Calculated properties

* Mn₃Pb₂O₈ (R3̄m), orbitals: Mn O Pb: r2SCAN+U+rVV10 calculated minimum vertical gap of the isolated monolayer minus its band gap 0.30 eV, IP of the freestanding monolayer 5.23 eV, vacuum level difference across the freestanding monolayer 0.00 eV, calculated E_g(monolayer) − E_g(bulk) 0.40 eV, net magnetic moment per unit area of a freestanding monolayer 31.7 μB per nm²
* PbBi2O4 (P1): optB86b-vdW calculated minimum vertical gap of the isolated monolayer minus its band gap 0.00 eV, IP of the freestanding monolayer 4.57 eV, vacuum level difference across the freestanding monolayer 0.35 eV, calculated E_g(monolayer) − E_g(bulk) 0.10 eV, net magnetic moment per unit area of a freestanding monolayer 0 μB per nm²
* CaBiGeOHSe₃ (C2/m): r2SCAN+rVV10 calculated minimum vertical gap of the isolated monolayer minus its band gap 0.08 eV, IP of the freestanding monolayer 1.52 eV, vacuum level difference across the freestanding monolayer 0.00 eV, calculated E_g(monolayer) − E_g(bulk) -0.18 eV, net magnetic moment per unit area of a freestanding monolayer 0 μB per nm²